Computed values

Sc3CuGa2 in P4/mmm | DFT (r2SCAN) | interband ε2 (0.5 eV): 35 | interband ε2 (0.75 eV): 23 | interband ε2 (1 eV): 21 | interband ε2 (1.25 eV): 26 | interband ε2 (1.5 eV): 26 | interband ε2 (2 eV): 23
PdV$_{4}$Se$_{8}$ in F$\bar{4}$3m, cubic | DFT (r2SCAN) (remark: elastically unstable) | density: 5.78 g/cm³
NbBaF6 in P-1, no. 2 | DFT (r2SCAN) | elastic constant (C24): -3.5 GPa | elastic constant (C25): 6.5 GPa | elastic constant (C26): 2.1 GPa | elastic constant (C34): -5.3 GPa | elastic constant (C35): 5.0 GPa | elastic constant (C36): -6.0 GPa
C$_{8}$H$_{10}$N$_{8}$O$_{2}$ in P2$_{1}$/c, monoclinic | r2SCAN+rVV10 | electron mass (at 3° from a): 3.2 m_e | electron mass (along b): 13 m_e | electron mass (at 3° from the normal to the ab plane): 15 m_e
DyCuIn in P$\bar{6}$2m, hexagonal | DFT (r2SCAN) | resistivity times mean free path along worst axis: 40.2 ×10⁻¹⁶ Ω m²
monoclinic potassium hexabromostannate | hybrid DFT (HSE06) | calculated least direct gap: 2.82 eV | calculated band gap with spin-orbit coupling: 2.74 eV | calculated least direct gap with spin-orbit coupling: 2.74 eV
CuSrTlCl4 in P21/m, no. 11 | r2SCAN+rVV10 | mean Bader charge (Tl): 0.77 e | mean Bader charge (Sr): 1.62 e | mean Bader charge (Cu): 0.60 e | mean Bader charge (Cl): -0.75 e
LiAc2NbO6 in P21/c | DFT (r2SCAN) | electrons per atom (filled shells, O 2p): 4.8 | band centre from the valence band top (filled shells, O 2p): -1.60 eV
TaV3Se8 in R-3m | r2SCAN+rVV10 | elastic constant (C11): 93.9 GPa | elastic constant (C12): 37.3 GPa | elastic constant (C13): 11.7 GPa | elastic constant (C33): 44.5 GPa | elastic constant (C44): 8.4 GPa | elastic constant (C14): 0.8 GPa
Sr$_{2}$Cu$_{3}$Ge in Fmmm, orthorhombic | DFT (r2SCAN) | colour CIELAB (L*): 83 | colour CIELAB (a*): -1 | colour CIELAB (b*): 8 | colour CIELAB (C*): 8
V$_{4}$Ru$_{5}$In in P4/mmm, tetragonal | DFT (r2SCAN) | magnetisation: 0.18 T | spin polarisation at Fermi level: 65 %
SrIrGa$_{5}$ in P4/mmm, tetragonal | DFT (r2SCAN) | mean Bader basin volume (Sr): 16.7 Å³ | mean Bader basin volume (Ir): 23.6 Å³ | mean Bader basin volume (Ga): 19.3 Å³